formula	space group	case	method	γ_surf [J m⁻²]	experiment
Nb	#194	(101̄0) facet, slab thickness = 9.4 Å	GGA-PBEsol	2.32	Nb (Im-3m): mean surface energy 2.21 J/m² (at melting point, in vacuum, zero creep)
TiZrSr₂O₆	#87	(100) facet, slab thickness = 5.6 Å	r²SCAN	1.09	-
Y4CTe2	C2/m	(001) surface, 7.3 Å film	GGA-PBEsol	0.59	-
Au3Ag	I4/mmm	(100) surface, 6.1 Å film	EAM (force field)	1.03	-